Simulation summary

BLYP predicts that Ba2TeH2 (P-3m1) (at 8 GPa) has a lowest optical phonon at the zone centre (negative if imaginary) of 79.40 cm⁻¹, a mean electronic relative permittivity of 5.220 and a long-wavelength refractive index (mean over directions) of 2.285.
AM05 gives YPd2Sn (Fm-3m) (at 10 GPa) a lowest optical phonon at the zone centre (negative if imaginary) of 91.71 cm⁻¹.
SOGGA gives In₂Zn₆N (#225) a lowest optical phonon at the zone centre (negative if imaginary) of 48.96 cm⁻¹.
DFT (r2SCAN) predicts that Ga₂AlAg₃O₆ (#12) has a lowest optical phonon at the zone centre (negative if imaginary) of 84.20 cm⁻¹, a mean electronic relative permittivity of 5.476 and a long-wavelength refractive index (mean over directions) of 2.340.
hybrid DFT (HSE06) gives GaBaSr₂ (#99) a lowest optical phonon at the zone centre (negative if imaginary) of 48.11 cm⁻¹.
DFT (LDA) predicts that NiCo₃ (#221) (under 3 GPa) has a lowest optical phonon at the zone centre (negative if imaginary) of 199.0 cm⁻¹.
DFT (PBEsol) predicts that ordered Sr₂AsCl₀.₅Br₀.₅ (#10) ((100) plane strained biaxially by +2%, remaining dimensions unchanged) has a lowest optical phonon at the zone centre (negative if imaginary) of 45.62 cm⁻¹.
DFT (r2SCAN) gives Hg₄PbS₄Se (#160) (constrained to the CdHg₄S₄Se lattice) a lowest optical phonon at the zone centre (negative if imaginary) of -25.83 cm⁻¹.
PET-OMat-S (machine-learned potential) gives MoSrF₆ (#149) (+1.6% (112̄0) biaxial strain) a lowest optical phonon at the zone centre (negative if imaginary) of 51.01 cm⁻¹.
DFT (PBEsol) gives Zr₂ScMgC (#123) a lowest optical phonon at the zone centre (negative if imaginary) of 152.5 cm⁻¹, a resistivity from phonons at 300 K (in the basal plane) of 41.89 μΩ cm, a resistivity from phonons at 300 K (along c) of 35.53 μΩ cm, an electron-phonon coupling constant λ of 0.348 and an electrons' mean free path at 300 K of 4.789 nm.
r2SCAN+D3(BJ) predicts that 1T-HfSe2 (P-3m1) (+1.5% shear strain between [1-100] and [0001]) has a lowest optical phonon at the zone centre (negative if imaginary) of 104.1 cm⁻¹.
DFT (r2SCAN) predicts that ordered MgIn₁.₅Ga₀.₅O₄ (#166) (-1.2% (112̄0) biaxial strain) has a lowest optical phonon at the zone centre (negative if imaginary) of 88.87 cm⁻¹, a mean electronic relative permittivity of 3.619 and a long-wavelength refractive index (mean over directions) of 1.902.
DFT (LDA) gives Be4Se3O (P-43m) a lowest optical phonon at the zone centre (negative if imaginary) of 146.9 cm⁻¹, a mean electronic relative permittivity of 6.169, a long-wavelength refractive index (mean over directions) of 2.484 and a birefringence (extraordinary less ordinary index) of 0.000.
DFT (PBEsol) gives Ir₂Nb (#139) a lowest optical phonon at the zone centre (negative if imaginary) of 80.71 cm⁻¹.
DFT (PBEsol) predicts that SiSn (R-3m) has a lowest optical phonon at the zone centre (negative if imaginary) of 50.45 cm⁻¹.
DFT (PBEsol) gives ordered In₀.₄Al₀.₆P₀.₄Sb₀.₆ (#160) (under 1 GPa) a lowest optical phonon at the zone centre (negative if imaginary) of 27.78 cm⁻¹.
DFT (LDA) predicts that InCaGeH (#156) has a lowest optical phonon at the zone centre (negative if imaginary) of 129.6 cm⁻¹.
HSE03 gives Zn₂Nb (#71) (constrained to the NbPd₂ lattice) a lowest optical phonon at the zone centre (negative if imaginary) of 109.7 cm⁻¹.
DFT (r2SCAN) predicts that ordered Ga₀.₄In₀.₄Al₀.₂N (#166) has a lowest optical phonon at the zone centre (negative if imaginary) of 84.97 cm⁻¹.
PET-OMAD-S (machine-learned potential) gives Ta₃TiC₂Sn₂ (#156) a lowest optical phonon at the zone centre (negative if imaginary) of 55.69 cm⁻¹.
DFT (r2SCAN) predicts that AlGa₂PAs₂ (#119) (+1.6% (001) biaxial strain) has a lowest optical phonon at the zone centre (negative if imaginary) of 93.09 cm⁻¹, a mean lattice thermal conductivity at 300 K of 42.49 W/(m K), a lattice thermal conductivity across the c axis at 300 K of 48.29 W/(m K) and a mean lattice thermal conductivity at 300 K with a single isotope of each element of 43.58 W/(m K).
DFT (PBEsol) gives Sc6AsPS4 (C2/m) a lowest optical phonon at the zone centre (negative if imaginary) of 132.7 cm⁻¹.
DFT (r2SCAN) predicts that Bi₂InSc₆S₃ (#12) has a lowest optical phonon at the zone centre (negative if imaginary) of 37.18 cm⁻¹.
DFT (PBEsol) gives CaMgO₂ (#166) (-2.4% (0001) biaxial strain) a lowest optical phonon at the zone centre (negative if imaginary) of 219.7 cm⁻¹, a mean electronic relative permittivity of 3.681, a long-wavelength refractive index (mean over directions) of 1.919 and a birefringence (extraordinary less ordinary index) of 0.013.